Calculated properties

Calculations on an isolated pair of neutral Fe and Cd atoms (lowest electronic state found, head-on collision, by centre-of-mass energy) with scalar-relativistic MP2 (remark: not checked against measurements) yield a classical turning point at 1 eV of 2.094 Å, a classical turning point at 3 eV of 1.898 Å, a classical turning point at 10 eV of 1.645 Å, a classical turning point at 100 eV of 1.082 Å, a classical turning point at 300 eV of 0.831 Å and a classical turning point at 1000 eV of 0.609 Å. Calculations on a pair of neutral H and Cr atoms in vacuum (lowest electronic state found, head-on collision, by centre-of-mass energy) with scalar-relativistic PBE0 (remark: not checked against measurements) yield a classical turning point at 1 eV of 1.122 Å, a classical turning point at 3 eV of 1.028 Å, a classical turning point at 10 eV of 0.847 Å, a classical turning point at 30 eV of 0.639 Å, a classical turning point at 100 eV of 0.4343 Å and a classical turning point at 300 eV of 0.2819 Å.